First-principles data

We ran HSE06 hybrid DFT on hexagonal Hf2N2Se [P6_3/mmc] and found that its theoretical band gap is 1.46 eV.
We ran r²SCAN0 on monoclinic Be8PO7 [Cm] (dopants on nearby sites) and found that its theoretical widest gap near the Fermi level is 4.926 eV and its theoretical gap between filled and empty levels is 4.926 eV.
When neutral V_Mn (4-fold site) in cubic LaMn7O12 [Im-3] (supercell of 40 atoms) is calculated with r²SCAN+rVV10, the density of states within about 0.4 eV of the Fermi level is 0.173 states/eV per atom, the spin polarisation near the Fermi level is 99.99 %, the net spin moment of the cell is 49 μB and the largest spin moment on one atom is 3.629 μB.
When Ca6Cu14MgZn2Ag [R3m] is calculated with GGA-PBEsol, the density of states within about 0.4 eV of the Fermi level is 0.470 states/eV per atom and the energy of mixing from Ca3Cu7MgZn and Ca3Cu7ZnAg in the R-3m structure is -4.073 meV/atom.
When a sheet of CrSCl [Pmmn] (1 layer) is calculated with r2SCAN meta-GGA, the magnetic moment is 1.00 μB/atom.
When Al_Sn (site 2 of 3) in trigonal Sn3Ge12Si [P3m1] (1/9 substitution) is calculated with r2SCAN meta-GGA (remark: doubtful), the net spin moment of the cell is 0.321 μB and the largest spin moment on one atom is 0.029 μB.
When neutral W_Co in hexagonal W2Ru3Co3 [P-6m2] (relative to the pure elements, supercell of 24 atoms) is calculated with r2SCAN meta-GGA, the formation energy is 0.75 eV.
We ran r2SCAN meta-GGA on neutral V_As in trigonal BaTiAs2O8 [P-3] (supercell of 36 atoms) and found that its net spin moment of the cell is 1 μB and its largest spin moment on one atom is 0.330 μB.
When the (100) surface of Zr3TiN4 [I4/mmm] (9.0 Å film) is calculated with HSE06 hybrid DFT, the density of states within about 0.2 eV of the Fermi level is 0.338 states/eV per atom.
We ran rVV10 on rhombohedral Na2TcI6 [R-3] and found that its volume is 34.5 Å³/atom.
When neutral V_Ba in hexagonal BaPt3Ni2 [P6/mmm] (relative to the pure elements, supercell of 36 atoms) is calculated with PET-OMat-S (machine-learned potential), the formation energy is 4.01 eV.
When trigonal La3IrNi2Sn3 [P31m] is calculated with r2SCAN meta-GGA, the density of states within about 0.4 eV of the Fermi level is 0.471 states/eV per atom.
When hexagonal Cu3Si(0001) [P6_3/mmc] (6.1 Å thin film) is calculated with GGA-PBEsol (remark: doubtful), the work function is 4.94 eV.
We ran TM on neutral V_Sc in tetragonal Sc2FeAu [P4/mmm] (relative to the pure elements, supercell of 32 atoms) (remark: doubtful: it includes the strain energy of another functional's geometry) and found that its formation energy is 3.52 eV.
We ran r²SCAN+rVV10+SOC on the (10-10) surface of BaCaF2 [R-3m] (11.3 Å film) and found that its surface energy is 0.63 J/m2.
When monoclinic Pd7Cu2 [C2/m] is calculated with r2SCAN meta-GGA, the mean distance from Cu to its 12 nearest neighbours is 2.689 Å.
We ran r2SCAN meta-GGA on Ti4Ru5Sn [P4/mmm] and found that its density of states within about 0.2 eV of the Fermi level is 0.182 states/eV per atom.
We ran r2SCAN meta-GGA on a neutral Ni-on-Rh antisite in Nb6RhNi [Pm-3] (32-atom cell) and found that its density of states within about 0.4 eV of the Fermi level is 0.958 states/eV per atom.
We ran BEEF-vdW on monoclinic SrCu3Ge2(100) [C2/m] (14.2 Å thin film) (remark: doubtful: it includes the strain energy of another functional's geometry) and found that its surface energy is 0.94 J/m2.
When tetragonal MoNiCu2(110) [P4mm] (5.5 Å thin film) is calculated with r2SCAN meta-GGA (remark: doubtful), the density of states within about 0.2 eV of the Fermi level is 0.948 states/eV per atom.
When neutral V_Ga in rhombohedral In3GaS3Se3 [R3] (relative to the pure elements, supercell of 40 atoms) is calculated with DFT-LDA (remark: doubtful: it includes the strain energy of another functional's geometry), the formation energy is 3.73 eV.
When the (11-20) surface of Ga3B2P3Sb2 [R3m] (5.6 Å film) is calculated with r²SCAN+SOC, the electron affinity is 4.66 eV.
We ran BLYP on neutral V_La in tetragonal La2Zn4GaAl3 [P-4m2] (relative to the pure elements, supercell of 30 atoms) (remark: doubtful: it includes the strain energy of another functional's geometry) and found that its formation energy is 3.31 eV.
We ran r²SCAN+rVV10 on Ag_Ga in rhombohedral LaGaO3 [R-3c] (1/8 substitution) and found that its substitution energy is 6.40 eV.
We ran HSEsol+SOC on tetragonal NiGe(001) [P4/nmm] (19.2 Å thin film) (remark: doubtful: it includes the strain energy of another functional's geometry) and found that its surface energy is 1.76 J/m2.
We ran r2SCAN meta-GGA on tetragonal FeRh3Al2 [P4/mmm] and found that its magnetic moment is 0.73 μB/atom.
When neutral Pd_Mg (next to 2 Ca, 9 Mg and 1 Pd) in triclinic CaMg11Pd [P-1] (relative to the pure elements, supercell of 26 atoms) is calculated with GAM (remark: doubtful: it includes the strain energy of another functional's geometry), the formation energy is -0.79 eV.
When tetragonal TbCuAs2 [P4/nmm] is calculated with r2SCAN meta-GGA, the density of states within about 0.4 eV of the Fermi level is 0.812 states/eV per atom, the spin polarisation near the Fermi level is -72.29 % and the largest spin moment on one atom is 5.999 μB.
When monoclinic Pd2Au2AgCu2 [C2/m] is calculated with PET-OMat-S (machine-learned potential) (remark: without LO-TO splitting), the highest zone-center phonon is 179 cm-1.
When Ga_Al in tetragonal ZrRhAl2 [P4/mmm] (1/16 substitution) is calculated with r2SCAN meta-GGA, the density of states within about 0.4 eV of the Fermi level is 0.536 states/eV per atom.
When a neutral Se-on-Sb antisite in Sn2Sb2Se5 [P-3m1] (36-atom cell) is calculated with HSE06 hybrid DFT, the theoretical widest gap near the Fermi level is 0.430 eV and the theoretical gap between filled and empty levels is 0.000 eV.
When tetragonal Pt4In [I4/m] is calculated with PET-OMAD-S (machine-learned potential), the bulk modulus is 212 GPa.